Crystal  Space group  Method  Result
NbMo3Se6Te2  P3m1  r2SCAN  computed energy gap 0.00 eV
Au4Mn2Li3  C2/m  r2SCAN  average DOS within approximately ±0.2 eV of the Fermi level 0.344 states/eV per atom; spin polarization around the Fermi energy -24.54 %; maximum atom-resolved spin moment 3.996 Bohr magnetons
GaBr2  C2/m  r2SCAN+rVV10  volume 31.4 Å³/atom
YPdAl5  P4/mmm  vdW-DF3-opt1  average DOS within approximately ±0.2 eV of the Fermi level 0.317 states/eV per atom